{"formula": "O at the Σ9 (114)[11̄0] symmetric tilt grain boundary in fcc Rh", "case": "0.82 solute atoms per nm²", "xc": "r2SCAN", "remark": "this method missed its lab check", "segregation energy from its most stable site in bulk Rh (negative if bound) (most stable site) [eV]": -1.24}